DFT results

CH2CCHCC adsorbed on the Al/Rh-terminated RhAl(110) surface by rev-vdW-DF2 (remark: this method missed its lab check) -> E_form using CH4 gas and H2 gas as references 7.05 eV
C2/Mo(111) adsorption system by r2SCAN+rVV10//rev-vdW-DF2 (remark: the same calculation in rev-vdW-DF2 missed its lab check) -> E_form using CH4 gas and H2 gas as references 1.73 eV
one extra H2O molecule (intact or dissociated into two OH groups) in low-density a-InGaZnO4 (5.24 g/cm³), at a site beside a void where it rests at charge 0 as two hydroxyls, with O bonded to Zn at 1.99 Å, Zn at 2.04 Å, In at 2.25 Å, and O bonded to Zn at 2.02 Å, In at 2.18 Å, Fermi level at the conduction band minimum, against water vapour by HISS (remark: a learned potential made the glass; not checked against measurements, and a related check on crystals missed; without dispersion; one site in one model) -> energy required to form the defect in charge state 0 -1.02 eV
Ru(CH2C(CH)CH2)(C6H6)* on Ru(0001) by optB88-vdW//rev-vdW-DF2 (remark: the same calculation in rev-vdW-DF2 missed its lab check) -> formation energy relative to Ru(s), CH4(g) and H2(g) 8.58 eV
O-site Cl dopant in amorphous InGaZnO (In/Ga/Zn = 1/3/6), on a threefold O site with Ga (1.82, 1.83 Å) and Zn (1.98 Å) neighbors in the defect-free host, Fermi energy at the conduction band edge, with respect to ½Cl2 and ½O2 by r2SCAN (remark: a learned potential made the glass; not checked against measurements; one site in one model) -> energy required to form the defect in charge state +1 2.64 eV
interstitial O in amorphous In-Zn oxide (In:Zn = 1:1), at a site where it rests at charge 0 as a peroxide ion, with O bonded to In at 2.19 Å, In at 2.23 Å, In at 2.30 Å, and O bonded to Zn at 1.99 Å, In at 2.27 Å, Fermi level at the conduction band minimum, against ½O2 by r2SCAN (remark: a learned potential made the glass; not checked against measurements, and a related check on crystals missed; one site in one model; includes a lasting rearrangement of the glass) -> energy required to form the defect in charge state -2 -0.31 eV
cyclo-C(CHC)CHCHCHCH_ads at the Ir(111) surface by RPBE//rev-vdW-DF2 (remark: the same calculation in rev-vdW-DF2 missed its lab check) -> E_form using CH4 gas and H2 gas as references 8.78 eV
O-site N dopant in amorphous InGaZnO (In/Ga/Zn = 2/1/1), threefold O site in the pristine host with Ga at 1.87 Å and In at 2.05 and 2.14 Å, EF = EC, ½N2 and ½O2 as references by r2SCAN (remark: a learned potential made the glass; not checked against measurements, and a related check on crystals missed; a single hole may be bound too weakly; one site in one model) -> energy required to form the defect in charge state 0 4.51 eV
As on Ga's site near the interface of Al2O3 on As-terminated In0.5Ga0.5As(001), 2.2 Å into the In0.5Ga0.5As from interface 2, the lower As-terminated (001) face of In0.5Ga0.5As against Al2O3, at a site bonded to 4 As, Fermi level at the VBM of In0.5Ga0.5As, against grey As and α-Ga by HISS (remark: one site in one model; a hybrid's energy for a metal is a doubtful reference; not checked against measurements) -> formation energy of the +1 charge state 1.12 eV, formation energy of the 0 charge state 1.58 eV
TiNBr3 adsorbed on N/Ti-terminated TiN(100) by optB88-vdW//rev-vdW-DF2 (remark: the same calculation in rev-vdW-DF2 missed its lab check) -> energy of formation from Ti(s), HBr(g), NH3(g) and H2(g) -7.21 eV
O vacancy in amorphous In–Ga–Zn–O with a cation ratio In:Ga:Zn of 3:2:1, mean over sites, Fermi level at the conduction band minimum, against ½O2 by r2SCAN (remark: a learned potential made the glass; not checked against measurements) -> energy required to form the defect in charge state +2 2.84 eV
SiFI/NiSi2(111) (Si-terminated) by optB88-vdW//rev-vdW-DF2 (remark: the same calculation in rev-vdW-DF2 missed its lab check; some starts fell apart, so it may be short-lived) -> formation energy referenced to gas-phase HF, SiH4, HI and H2 -2.37 eV